Calculated properties

compound  symmetry  case  theory  remark  result  experimental value
trigonal TiSn₂S₃Se₃  P3m1  gallium incorporated on the tin sublattice (Ga_Sn) (site 2 of 2), sublattice concentration 1/8  PBE+D3(BJ)  -  substitutional energy 0.33 eV  -
Pb3Sn2Se2Te3  Imm2  (010) surface, 12.5 Å film  hybrid DFT (HSE06)  -  calculated Eg^dir 0.883 eV  -
hcp Li  -  substitutional cadmium dopant (Cd_Li), sublattice concentration 1/48  DFT (PBEsol)  -  substitutional energy -0.68 eV  -
cubic KLiTaNbO₆  F4̄3m  -  DFT (PBEsol)  -  electron effective mass m* 0.39 m_e  -
tetragonal Ti₂NbN₃ (titanium niobium nitride)  I4/mmm  (001) surface plane, 12.8 Å thick film  DFT (PBEsol)  -  nearest-neighbor distance averaged over all atoms 2.069 Å; geometric slab thickness excluding atomic radii 10.81 Å; min. internuclear distance 1.990 Å  -
Hf2Ti3CN4  R-3m  neutral N vacancy (next to 6 Ti), 40-atom cell  optB88-vdW  -  density of states within about 0.4 eV of the Fermi energy 0.370 states/eV per atom  -
monoclinic Ga-Al compound GaAl₂(001) slab  C2/c  9.2 Å thick film  DFT (PBEsol)  -  surface energy per unit area 0.85 J/m²  -
monoclinic Al₄GeO₈(001) slab  C2/m  15.2 Å thick film  DFT (r2SCAN)  -  calculated Eg^dir 2.775 eV  -
PbSnO₂ (lead tin oxide)  -  free-standing 2D crystal  PBE0@PBE  doubtful  CBM depth below vacuum 1.32 eV  -
orthorhombic ordered Sc₀.₅In₀.₅N(010) slab  Pmmn  4.6 Å thick film  DFT (PBE)  -  CBM depth below vacuum 2.97 eV  -
hexagonal HfN (hafnium nitride)  P6₃/mmc  -  DFT-LDA  doubtful: it includes the strain energy of another functional's geometry  E_form -2.18 eV/atom  HfN (NaCl type, Fm-3m): formation enthalpy = -369.4 kJ/mol, or -1.914 eV/atom
monoclinic GeSi₂N₄(010) slab  P2₁/m  5.9 Å thick film  PBE0@PBE  -  E_vac − E_VBM 7.45 eV  -
tetragonal WMoGeSi₃  P4mm  -  DFT (PBEsol)  -  density of states within about 0.2 eV of the Fermi energy 0.124 states/eV per atom  -
zinc-blende GaBi(110) slab  -  11.2 Å thick film  LDA (VWN)  doubtful  density of states within about 0.2 eV of the Fermi energy 0.058 states/eV per atom  -
tetragonal Ti₂CTe₂  I4/mmm  antimony incorporated on the tellurium sublattice (Sb_Te), sublattice concentration 1/10  DFT-LDA  doubtful: it includes the strain energy of another functional's geometry  substitutional energy 0.86 eV  -
Sb₂As₂P₃I₃  -  free-standing 2D crystal  HSE06@PBE  doubtful  CBM depth below vacuum 5.18 eV  -